Computed values

G0W0 from r²SCAN + r²SCAN relaxation energies predicts that As on Al's site in alpha-AlF3 [R-3c] (remark: an unsure finite-size correction; a charge may not be stable; the host's gap may be too narrow; not converged with the cell's size; not checked against measurements) has a (2−/−) charge transition level above the VBM of 10.79 eV. HISS gives a Co_Ga center in monoclinic ZnGaInO4 [P2/m, monoclinic] (ordered cations, spin moment of 3 μB in the +1 charge state and 4 μB in the 0 charge state) (remark: the spin is unsure; this method missed its lab check) a (0/+) charge transition level above the VBM of 0.54 eV and a (0/+) charge transition level below the CBM of 3.50 eV. HSE06 on r²SCAN geometries gives Pb_i in amorphous Al2O3 (ensemble mean over amorphous models, lowest-energy site in each) (remark: not checked against measurements; a learned potential made the glass; charge or spin leaves the guest in some cells) a (0/2+) charge transition level above the VBM of 3.73 eV. DD-RSH-CAM predicts that a Sr_Si center in diamond cubic Si [Fd-3m, cubic] (remark: a charge may not be stable) has a (2−/−) charge transition level above the VBM of 1.06 eV and a (2−/−) charge transition level below the CBM of 0.02 eV. DD-PBE0 on r²SCAN geometries predicts that Ge_i in amorphous SiO2 (ensemble mean over amorphous models, lowest-energy site in each) (remark: not checked against measurements; a learned potential made the glass; charge or spin leaves the guest in some cells; this method may prefer other sites) has a (2+/3+) charge transition level above the VBM of 0.78 eV. r²SCAN+rVV10+SOC gives Si on an outer site of N in free-standing monolayer WSi2N4 (remark: a shallow level, mostly set by the cell's size; depends on the cell's size; such values missed their lab check) a (−/0) charge transition level above the VBM of 0.38 eV, a (−/0) charge transition level below the CBM of 1.85 eV and an ε(0/-1) − E_vac of -4.84 eV. r2SCAN predicts that an O_i center in bixbyite In2O3 (spin magnetic moments of 1 and 0 μB in charge states +1 and 0, respectively) (remark: this method missed its lab check) has a (0/+) charge transition level above the VBM of 0.32 eV and a (0/+) charge transition level below the CBM of 1.35 eV. HSE06 gives Ti on Mo's site in free-standing monolayer 2H-MoSe2 (remark: such values missed their lab check) a (0/+) charge transition level above the VBM of -0.01 eV, a (0/+) charge transition level below the CBM of 1.99 eV, an ε(+1/0) − E_vac of -5.73 eV, a (−/0) charge transition level above the VBM of 0.79 eV, a (−/0) charge transition level below the CBM of 1.18 eV and an ε(0/-1) − E_vac of -4.93 eV. DD-RSH-CAM gives a F_Te center in trigonal Te (remark: an unsure finite-size correction; spin-orbit coupling matters here, and is left out; a charge may not be stable; this method missed its lab check) a (0/+) charge transition level above the VBM of 0.12 eV, a (0/+) charge transition level below the CBM of 0.33 eV, a (−/0) charge transition level above the VBM of 0.12 eV and a (−/0) charge transition level below the CBM of 0.32 eV. dielectric-dependent range-separated hybrid r²SCAN gives C interstitial inside the layer of free-standing monolayer 2H-WSe2 (remark: the same atoms are lower as another defect; such values missed their lab check) a (0/+) charge transition level above the VBM of 0.22 eV, a (0/+) charge transition level below the CBM of 2.36 eV and an ε(+1/0) − E_vac of -5.55 eV. r²SCAN+rVV10 on r²SCAN geometries predicts that Mo_i in amorphous SiO2 (ensemble mean over amorphous models, lowest-energy site in each) (remark: not checked against measurements; a learned potential made the glass) has a (2+/3+) charge transition level above the VBM of 0.13 eV, a (+/2+) charge transition level above the VBM of 2.30 eV and a (0/+) charge transition level above the VBM of 3.57 eV. r²SCAN+rVV10 predicts that Cr interstitial inside the layer of free-standing monolayer 2H-MoTe2 (remark: such values missed their lab check) has a (+/2+) charge transition level above the VBM of -0.36 eV, a (+/2+) charge transition level below the CBM of 1.53 eV, an ε(+2/+1) − E_vac of -5.43 eV, a (0/+) charge transition level above the VBM of 0.34 eV, a (0/+) charge transition level below the CBM of 0.84 eV and an ε(+1/0) − E_vac of -4.74 eV. r²SCAN with HSE06 band edges + a polaron self-interaction correction predicts that Y on Hf's site in HfZrO4 [P-1] (an ordered alloy) (remark: a charge may not be stable; less sure for a partly filled d or f shell; the host's gap may be too narrow; the carriers probably lie mostly on the host's atoms; this method missed its lab check) has a (0/+) charge transition level above the VBM of 0.68 eV, a (0/+) charge transition level below the CBM of 4.70 eV, a (−/0) charge transition level above the VBM of 0.72 eV and a (−/0) charge transition level below the CBM of 4.66 eV. G0W0 from r²SCAN + r²SCAN relaxation energies predicts that Sr on Si's site in zinc-blende GeSi [F-43m] (remark: not converged with the cell's size; not checked against measurements) has a (0/+) charge transition level above the VBM of 0.30 eV and a (−/0) charge transition level above the VBM of 0.78 eV. DD-RSH-CAM gives a Mg_Ge center in alpha-quartz GeO2 [P3_121, trigonal] (remark: the carriers may be the host's own; a charge may not be stable; the host's gap may be too wide) a (3+/4+) charge transition level above the VBM of 2.06 eV and a (3+/4+) charge transition level below the CBM of 6.61 eV. HSE06 predicts that CH-substituted 1T-HfS2 single layer, CH on the S sublattice, free-standing (remark: such values missed their lab check) has a (−/+) charge transition level above the VBM of 0.87 eV, a (−/+) charge transition level below the CBM of 1.32 eV and an ε(+1/-1) − E_vac of -6.19 eV. r²SCAN+rVV10 gives Ti adsorbed on free-standing monolayer 1T-SnSe2 (remark: depends on the cell's size; a carrier spreads over the cell; such values missed their lab check) a (+/2+) charge transition level above the VBM of 0.18 eV, a (+/2+) charge transition level below the CBM of 0.92 eV and an ε(+2/+1) − E_vac of -6.15 eV. dielectric-dependent range-separated hybrid r²SCAN predicts that Nb_W substitutional impurity in unsupported Janus monolayer WSSe with 2H structure (remark: such values missed their lab check) has a (−/0) charge transition level above the VBM of 0.89 eV, a (−/0) charge transition level below the CBM of 1.87 eV and an ε(0/-1) − E_vac of -5.22 eV. G0W0 from r²SCAN + r²SCAN relaxation energies gives a S_As center in cubic BAs (remark: not converged with the cell's size; not checked against measurements) a (0/+) charge transition level above the VBM of 1.80 eV. DD-RSH-CAM gives a K_Si center in β-Si3N4 [P6_3/m, hexagonal] a (2−/−) charge transition level above the VBM of 2.49 eV, a (2−/−) charge transition level below the CBM of 4.40 eV, a (3−/2−) charge transition level above the VBM of 3.48 eV and a (3−/2−) charge transition level below the CBM of 3.40 eV. DD-RSH-CAM gives a W_i center in corundum-type Ga2O3 (remark: a lower state may be missing; spin-orbit coupling matters here, and is left out; less sure for a partly filled d or f shell; a charge may not be stable; the host's gap may be too wide; this method missed its lab check) a (4+/5+) charge transition level above the VBM of 3.58 eV, a (4+/5+) charge transition level below the CBM of 2.32 eV, a (3+/4+) charge transition level above the VBM of 3.71 eV and a (3+/4+) charge transition level below the CBM of 2.19 eV. HSE06 predicts that an As_Cd center in wurtzite CdS [P6_3mc, hexagonal] (remark: a charge may not be stable) has a (2+/3+) charge transition level above the VBM of 0.32 eV, a (2+/3+) charge transition level below the CBM of 1.91 eV, a (+/2+) charge transition level above the VBM of 0.33 eV and a (+/2+) charge transition level below the CBM of 1.89 eV. r²SCAN with HSE06 band edges gives a Ru_Sc center in monoclinic Al7ScN8 [Cm, monoclinic] (alloy with an ordered atomic arrangement) (remark: less sure for a partly filled d or f shell; the host's gap may be too narrow) a (+/2+) charge transition level above the VBM of 1.35 eV, a (+/2+) charge transition level below the CBM of 3.99 eV, a (0/+) charge transition level above the VBM of 3.22 eV, a (0/+) charge transition level below the CBM of 2.12 eV, a (−/0) charge transition level above the VBM of 3.88 eV and a (−/0) charge transition level below the CBM of 1.46 eV. DD-RSH-CAM gives a Mg_Si center in orthorhombic Si2CN4 [Aea2, orthorhombic] a (−/4+) charge transition level above the VBM of 1.40 eV, a (−/4+) charge transition level below the CBM of 6.07 eV, a (2−/−) charge transition level above the VBM of 2.58 eV and a (2−/−) charge transition level below the CBM of 4.89 eV. DD-r²SCAN gives a W_Sn center in rutile SnO2 (spin magnetic moments of 0 and 1 μB in charge states +2 and +1, respectively) a (+/2+) charge transition level above the VBM of 2.45 eV and a (+/2+) charge transition level below the CBM of 1.54 eV. HSE06 predicts that a Zr_Al center in YAG (Al5Y3O12) [Ia-3d, cubic] (substitutional site 16a, coordination number 6 with O ligands, mean bond length at the site 1.92 Å) (remark: less sure for a partly filled d or f shell; a lower state may be missing; a charge may not be stable; the carriers may be the host's own; the host's gap may be too narrow; this method missed its lab check) has a (−/0) charge transition level above the VBM of 6.01 eV and a (−/0) charge transition level below the CBM of 0.29 eV. HISS gives the Va_Al–Y_Al pair in 2H-AlN (spin magnetic moments of 3 and 2 μB in charge states 0 and -1, respectively) (remark: the spin is unsure; this method missed its lab check) a (−/0) charge transition level above the VBM of 2.23 eV and a (−/0) charge transition level below the CBM of 4.39 eV. G0W0 from r²SCAN + r²SCAN relaxation energies gives a Ru_i center in hexagonal La2O3 [P-3m1, trigonal] (remark: a lower state may be missing; less sure for a partly filled d or f shell; r2SCAN misplaces the host's 4f levels; the host's gap may be too narrow; not converged with the cell's size; not checked against measurements) a (2+/3+) charge transition level above the VBM of 1.72 eV, a (+/2+) charge transition level above the VBM of 3.43 eV and a (0/+) charge transition level above the VBM of 3.95 eV. HSEsol predicts that a H_i center in cubic diamond (C) (lowest-energy configuration for each charge state) has a (−/0) charge transition level above the VBM of 3.90 eV, a pressure dependence of the (0/-1) level above E_V, d(E_T − E_V)/dP of 3 meV/GPa and a d(E_C − E_T)/dp, 0/-1 level of 3 meV/GPa. r²SCAN+rVV10 with HSE06 band edges predicts that interstitial C in cristobalite-like GeSe2 [I-42d] (remark: a lower state may be missing) has a (−/0) charge transition level above the VBM of 1.85 eV and a (−/0) charge transition level below the CBM of 0.52 eV. HSE06 gives a Si_i center in corundum (Al2O3) (remark: a lower state may be missing; the host's gap may be too narrow; this method missed its lab check) a (2−/0) charge transition level above the VBM of 7.04 eV, a (2−/0) charge transition level below the CBM of 1.07 eV, a (4−/2−) charge transition level above the VBM of 7.71 eV and a (4−/2−) charge transition level below the CBM of 0.40 eV. DD-RSH-CAM predicts that a Ca_W center in 2H-WS2 has a (−/0) charge transition level above the VBM of 0.21 eV, a (−/0) charge transition level below the CBM of 1.41 eV, a (2−/−) charge transition level above the VBM of 0.84 eV and a (2−/−) charge transition level below the CBM of 0.78 eV.